CsMgTe<sub>2</sub>Tl (C2/m); GGA-PBEsol; calculated band gap E<sub>g</sub>: 1.39 eV
Au<sub>3</sub>Ca<sub>2</sub>Sr (P4/mmm); r2SCAN+SOC; calculated band gap E<sub>g</sub>: 0.00 eV
ordered Rb<sub>0.5</sub>K<sub>0.5</sub>ZnP(11-20) (P-3m1), 4.0 Å thin film; DFT-LDA; calculated band gap E<sub>g</sub>: 1.53 eV
CO<sub>3</sub>Sr(110) (Ama2), 10.7 Å thin film; DFT-LDA; calculated band gap E<sub>g</sub>: 4.69 eV
Ir(0001) (P6<sub>3</sub>/mmc), 15.5 Å thin film; HISS; calculated band gap E<sub>g</sub>: 0.00 eV; vs experimental value: bulk Ir (fcc, Fm-3m): band gap 0 eV (a metal, no gap)
InSb$_2$S$_4$F (C2/m); SOGGA11; calculated band gap E<sub>g</sub>: 1.37 eV
MoPt5, (010) film, about 12 Å thick, with Au for the outermost Pt; HSE; calculated band gap E<sub>g</sub>: 0.00 eV
Al<sub>3</sub>Ga<sub>2</sub>Zr(001) (C2/c), 3.9 Å thin film; HSE12s; calculated band gap E<sub>g</sub>: 0.00 eV
AlHf<sub>6</sub>Mo(100) (I4/mmm), 11.3 Å thin film; DFT-LDA; calculated band gap E<sub>g</sub>: 0.00 eV
HfMgSc<sub>2</sub>(11-20) (R-3m), 11.1 Å thin film; HSE; calculated band gap E<sub>g</sub>: 0.00 eV
IrMgP(100) (Pnma), 6.4 Å thin film; HSE; calculated band gap E<sub>g</sub>: 0.00 eV
Ga<sub>2</sub>Ge<sub>2</sub>O<sub>7</sub>(010) (P2<sub>1</sub>/c), 9.7 Å thin film; HSE; calculated band gap E<sub>g</sub>: 3.77 eV